We ran HSE06 + spin-orbit coupling on n-type carriers in Ga<sub>2</sub>TeS<sub>2</sub> (I4<sub>1</sub>md) and found that its thermoelectric power at 900 K and a carrier density of 1e+18 cm⁻³ is -675 uV/K, its thermoelectric power at 900 K and a carrier density of 1e+19 cm⁻³ is -477 uV/K, its thermoelectric power at 900 K and a carrier density of 1e+20 cm⁻³ is -284 uV/K and its thermoelectric power at 900 K and a carrier density of 1e+21 cm⁻³ is -112 uV/K.
We ran HSE06 + spin-orbit coupling on p-type carriers in Pd<sub>2</sub>BaS<sub>4</sub> (P2<sub>1</sub>/m) and found that its thermoelectric power at 900 K and a carrier density of 1e+18 cm⁻³ is 772 uV/K, its thermoelectric power at 900 K and a carrier density of 1e+19 cm⁻³ is 574 uV/K, its thermoelectric power at 900 K and a carrier density of 1e+20 cm⁻³ is 375 uV/K and its thermoelectric power at 900 K and a carrier density of 1e+21 cm⁻³ is 181 uV/K.
We ran HSE06 + spin-orbit coupling on p-type carriers in potassium hexafluorotitanate (K2TiF6) (No. 186) (remark: The holes are so heavy that they may hop rather than move in bands, which the calculation assumes) and found that its thermoelectric power at 900 K and a carrier density of 1e+18 cm⁻³ is 930 uV/K, its thermoelectric power at 900 K and a carrier density of 1e+19 cm⁻³ is 732 uV/K, its thermoelectric power at 900 K and a carrier density of 1e+20 cm⁻³ is 534 uV/K and its thermoelectric power at 900 K and a carrier density of 1e+21 cm⁻³ is 335 uV/K.
We ran HSE06 + spin-orbit coupling on p-type carriers in Al<sub>3</sub>ScC<sub>3</sub> (P6<sub>3</sub>/mmc) and found that its thermoelectric power at 900 K and a carrier density of 1e+18 cm⁻³ is 229 uV/K, its thermoelectric power at 900 K and a carrier density of 1e+19 cm⁻³ is 358 uV/K and its thermoelectric power at 900 K and a carrier density of 1e+20 cm⁻³ is 183 uV/K.
We ran HSE06 + spin-orbit coupling on p-type carriers in skippenite (Bi<sub>2</sub>TeSe<sub>2</sub>) and found that its thermoelectric power at 900 K and a carrier density of 1e+18 cm⁻³ is -42 uV/K and its thermoelectric power at 900 K and a carrier density of 1e+19 cm⁻³ is 43 uV/K.
We ran r2SCAN + spin-orbit coupling on n-type carriers in Bi<sub>2</sub>BaO<sub>5</sub> (Cmcm) (remark: The undoped crystal's own electrons and holes change the coefficient by 10 μV/K or more up to 10²⁰ per cm³ at 300 K, up to 10²⁰ at 600 K and up to 10²¹ at 900 K, and the second set's often at heavier doping and lower temperature too. Those values hang on the overlap, and on giving electrons and holes the same relaxation time. r2SCAN can close a real gap. HSE06 gives these bands no gap) and found that its thermoelectric power at 900 K and a carrier density of 1e+18 cm⁻³ is -8 uV/K.
We ran HSE06 + spin-orbit coupling on p-type carriers in InBi<sub>3</sub>S<sub>6</sub> (R3m) and found that its thermoelectric power at 900 K and a carrier density of 1e+18 cm⁻³ is 290 uV/K.
When holes in BiF5 (I4/m) is calculated with HSE06 + spin-orbit coupling (remark: The holes are so heavy that they may hop rather than move in bands, which the calculation assumes), the thermoelectric power at 900 K and a carrier density of 1e+18 cm⁻³ is 916 uV/K, the thermoelectric power at 900 K and a carrier density of 1e+19 cm⁻³ is 718 uV/K, the thermoelectric power at 900 K and a carrier density of 1e+20 cm⁻³ is 520 uV/K and the thermoelectric power at 900 K and a carrier density of 1e+21 cm⁻³ is 321 uV/K.
When electrons in Bi2Ge2Se5 (P-3m1) is calculated with r2SCAN + spin-orbit coupling (remark: The undoped crystal's own electrons and holes change the coefficient by 10 μV/K or more up to 10¹⁹ per cm³ at 600 K and up to 10²⁰ at 900 K, and the second set's often at heavier doping and lower temperature too. Those values, of which some even have their sign reversed, hang on the gap, and on giving electrons and holes the same relaxation time. r2SCAN usually makes a gap too narrow. HSE06 gives these bands a gap of 0.39 eV), the thermoelectric power at 900 K and a carrier density of 1e+19 cm⁻³ is -5 uV/K.
When electrons in NaBa4B3N6 (Im-3m) is calculated with HSE06 + spin-orbit coupling, the thermoelectric power at 900 K and a carrier density of 1e+18 cm⁻³ is -637 uV/K, the thermoelectric power at 900 K and a carrier density of 1e+19 cm⁻³ is -442 uV/K, the thermoelectric power at 900 K and a carrier density of 1e+20 cm⁻³ is -267 uV/K and the thermoelectric power at 900 K and a carrier density of 1e+21 cm⁻³ is -136 uV/K.
When p-type carriers in PtK<sub>2</sub> (Fm-3m) is calculated with HSE06 + spin-orbit coupling (remark: The holes are so heavy that they may hop rather than move in bands, which the calculation assumes), the thermoelectric power at 900 K and a carrier density of 1e+18 cm⁻³ is 895 uV/K.
When n-type carriers in hexagonal antiperovskite BiBa<sub>3</sub>N is calculated with HSE06 + spin-orbit coupling, the thermoelectric power at 900 K and a carrier density of 1e+18 cm⁻³ is -621 uV/K, the thermoelectric power at 900 K and a carrier density of 1e+19 cm⁻³ is -456 uV/K, the thermoelectric power at 900 K and a carrier density of 1e+20 cm⁻³ is -271 uV/K and the thermoelectric power at 900 K and a carrier density of 1e+21 cm⁻³ is -134 uV/K.
When p-type carriers in scrutinyite-type SnO<sub>2</sub> is calculated with HSE06 + spin-orbit coupling, the thermoelectric power at 900 K and a carrier density of 1e+18 cm⁻³ is 927 uV/K, the thermoelectric power at 900 K and a carrier density of 1e+19 cm⁻³ is 729 uV/K, the thermoelectric power at 900 K and a carrier density of 1e+20 cm⁻³ is 530 uV/K and the thermoelectric power at 900 K and a carrier density of 1e+21 cm⁻³ is 331 uV/K.
When p-type carriers in SnCa<sub>3</sub>Sr<sub>3</sub>S<sub>8</sub> (R-3m) is calculated with HSE06 + spin-orbit coupling, the thermoelectric power at 900 K and a carrier density of 1e+18 cm⁻³ is 758 uV/K, the thermoelectric power at 900 K and a carrier density of 1e+19 cm⁻³ is 560 uV/K, the thermoelectric power at 900 K and a carrier density of 1e+20 cm⁻³ is 364 uV/K and the thermoelectric power at 900 K and a carrier density of 1e+21 cm⁻³ is 184 uV/K.
When n-type carriers in TaHfLaO<sub>6</sub> (P-31c) is calculated with HSE06 + spin-orbit coupling, the thermoelectric power at 900 K and a carrier density of 1e+18 cm⁻³ is -836 uV/K, the thermoelectric power at 900 K and a carrier density of 1e+19 cm⁻³ is -637 uV/K, the thermoelectric power at 900 K and a carrier density of 1e+20 cm⁻³ is -439 uV/K and the thermoelectric power at 900 K and a carrier density of 1e+21 cm⁻³ is -241 uV/K.
When n-type carriers in Ca<sub>2</sub>B<sub>2</sub>O<sub>5</sub> (P2<sub>1</sub>/c) is calculated with r2SCAN + spin-orbit coupling, the thermoelectric power at 900 K and a carrier density of 1e+20 cm⁻³ is -175 uV/K.
When p-type carriers in PdMg<sub>6</sub>O<sub>8</sub> (Fm-3m) is calculated with HSE06 + spin-orbit coupling (remark: The holes are so heavy that they may hop rather than move in bands, which the calculation assumes), the thermoelectric power at 900 K and a carrier density of 1e+18 cm⁻³ is 960 uV/K, the thermoelectric power at 900 K and a carrier density of 1e+19 cm⁻³ is 762 uV/K, the thermoelectric power at 900 K and a carrier density of 1e+20 cm⁻³ is 563 uV/K and the thermoelectric power at 900 K and a carrier density of 1e+21 cm⁻³ is 367 uV/K.
When n-type carriers in AgLaSb<sub>2</sub> (P4/nmm) is calculated with r2SCAN + spin-orbit coupling (remark: The undoped crystal's own electrons and holes change the coefficient by 10 μV/K or more up to 10²¹ per cm³ at 300 K, up to 10²¹ at 600 K and up to 10²¹ at 900 K, and the second set's often at heavier doping and lower temperature too. Those values, of which some even have their sign reversed, hang on the overlap, and on giving electrons and holes the same relaxation time. r2SCAN can close a real gap), the thermoelectric power at 900 K and a carrier density of 1e+18 cm⁻³ is -29 uV/K, the thermoelectric power at 900 K and a carrier density of 1e+19 cm⁻³ is -29 uV/K, the thermoelectric power at 900 K and a carrier density of 1e+20 cm⁻³ is -27 uV/K and the thermoelectric power at 900 K and a carrier density of 1e+21 cm⁻³ is -10 uV/K.
We ran HSE06 + spin-orbit coupling on p-type carriers in SnLaBa<sub>2</sub>S<sub>5</sub> (Cmc2<sub>1</sub>) and found that its thermoelectric power at 900 K and a carrier density of 1e+21 cm⁻³ is -5 uV/K.
When n-type carriers in Cs<sub>2</sub>N<sub>3</sub>Br (P4/mbm) is calculated with HSE06 + spin-orbit coupling, the thermoelectric power at 900 K and a carrier density of 1e+18 cm⁻³ is -649 uV/K, the thermoelectric power at 900 K and a carrier density of 1e+19 cm⁻³ is -452 uV/K, the thermoelectric power at 900 K and a carrier density of 1e+20 cm⁻³ is -263 uV/K and the thermoelectric power at 900 K and a carrier density of 1e+21 cm⁻³ is -109 uV/K.
When p-type carriers in Cu<sub>3</sub>K<sub>3</sub>As<sub>2</sub> (R-3m) is calculated with HSE06 + spin-orbit coupling, the thermoelectric power at 900 K and a carrier density of 1e+18 cm⁻³ is 790 uV/K, the thermoelectric power at 900 K and a carrier density of 1e+19 cm⁻³ is 592 uV/K, the thermoelectric power at 900 K and a carrier density of 1e+20 cm⁻³ is 394 uV/K and the thermoelectric power at 900 K and a carrier density of 1e+21 cm⁻³ is 199 uV/K.
When n-type carriers in Ga<sub>5</sub>Ca<sub>3</sub> (Cmcm) is calculated with HSE06 + spin-orbit coupling, the thermoelectric power at 900 K and a carrier density of 1e+20 cm⁻³ is 17 uV/K.
When n-type carriers in Rh<sub>3</sub>HfB (Pm-3m) is calculated with HSE06 + spin-orbit coupling, the thermoelectric power at 900 K and a carrier density of 1e+18 cm⁻³ is -35 uV/K and the thermoelectric power at 900 K and a carrier density of 1e+19 cm⁻³ is -44 uV/K.
We ran HSE06 + spin-orbit coupling on electrons in BaCaGaF7 (P2/c) and found that its thermoelectric power at 900 K and a carrier density of 1e+18 cm⁻³ is -559 uV/K, its thermoelectric power at 900 K and a carrier density of 1e+19 cm⁻³ is -362 uV/K and its thermoelectric power at 900 K and a carrier density of 1e+20 cm⁻³ is -175 uV/K.
When p-type carriers in Pd<sub>2</sub>La<sub>2</sub>O<sub>5</sub> (P4<sub>2</sub>/m) is calculated with HSE06 + spin-orbit coupling (remark: The holes are so heavy that they may hop rather than move in bands, which the calculation assumes), the thermoelectric power at 900 K and a carrier density of 1e+18 cm⁻³ is 820 uV/K, the thermoelectric power at 900 K and a carrier density of 1e+19 cm⁻³ is 622 uV/K, the thermoelectric power at 900 K and a carrier density of 1e+20 cm⁻³ is 424 uV/K and the thermoelectric power at 900 K and a carrier density of 1e+21 cm⁻³ is 227 uV/K.
We ran r2SCAN + spin-orbit coupling on n-type carriers in GeOF<sub>2</sub> (Pnna) and found that its thermoelectric power at 900 K and a carrier density of 1e+21 cm⁻³ is -57 uV/K.
When p-type carriers in Hf<sub>2</sub>Lu<sub>2</sub>O<sub>7</sub> (C2/m) is calculated with HSE06 + spin-orbit coupling, the thermoelectric power at 900 K and a carrier density of 1e+18 cm⁻³ is 820 uV/K, the thermoelectric power at 900 K and a carrier density of 1e+19 cm⁻³ is 622 uV/K, the thermoelectric power at 900 K and a carrier density of 1e+20 cm⁻³ is 425 uV/K and the thermoelectric power at 900 K and a carrier density of 1e+21 cm⁻³ is 235 uV/K.
When p-type carriers in CdO (P6<sub>3</sub>mc) is calculated with HSE06 + spin-orbit coupling, the thermoelectric power at 900 K and a carrier density of 1e+18 cm⁻³ is 613 uV/K, the thermoelectric power at 900 K and a carrier density of 1e+19 cm⁻³ is 590 uV/K, the thermoelectric power at 900 K and a carrier density of 1e+20 cm⁻³ is 395 uV/K and the thermoelectric power at 900 K and a carrier density of 1e+21 cm⁻³ is 207 uV/K.
When n-type carriers in Ru<sub>5</sub>Nb<sub>3</sub>B<sub>2</sub> (P4/mbm) is calculated with r2SCAN + spin-orbit coupling (remark: The undoped crystal's own electrons and holes change the coefficient by 10 μV/K or more up to 10²¹ per cm³ at 300 K, up to 10²¹ at 600 K and up to 10²¹ at 900 K, and the second set's often at heavier doping and lower temperature too. Those values, of which some even have their sign reversed, hang on the overlap, and on giving electrons and holes the same relaxation time. r2SCAN can close a real gap), the thermoelectric power at 900 K and a carrier density of 1e+19 cm⁻³ is 4 uV/K.
When p-type carriers in SnCdCu<sub>2</sub>Se<sub>2</sub>S<sub>2</sub> (Fmm2) is calculated with HSE06 + spin-orbit coupling, the thermoelectric power at 900 K and a carrier density of 1e+18 cm⁻³ is 506 uV/K, the thermoelectric power at 900 K and a carrier density of 1e+19 cm⁻³ is 514 uV/K, the thermoelectric power at 900 K and a carrier density of 1e+20 cm⁻³ is 324 uV/K and the thermoelectric power at 900 K and a carrier density of 1e+21 cm⁻³ is 154 uV/K.
When n-type carriers in ZnLa<sub>6</sub>Ge<sub>2</sub>S<sub>14</sub> (P3) is calculated with HSE06 + spin-orbit coupling, the thermoelectric power at 900 K and a carrier density of 1e+21 cm⁻³ is -92 uV/K.
When n-type carriers in BiSb<sub>3</sub>Te<sub>6</sub> (R-3m) is calculated with r2SCAN + spin-orbit coupling (remark: The undoped crystal's own electrons and holes change the coefficient by 10 μV/K or more up to 10¹⁸ per cm³ at 300 K, up to 10¹⁹ at 600 K and up to 10²⁰ at 900 K, and the second set's often at heavier doping and lower temperature too. Those values, of which some even have their sign reversed, hang on the gap, and on giving electrons and holes the same relaxation time. r2SCAN usually makes a gap too narrow. HSE06 gives these bands a gap of 0.14 eV), the thermoelectric power at 900 K and a carrier density of 1e+18 cm⁻³ is 44 uV/K and the thermoelectric power at 900 K and a carrier density of 1e+19 cm⁻³ is 21 uV/K.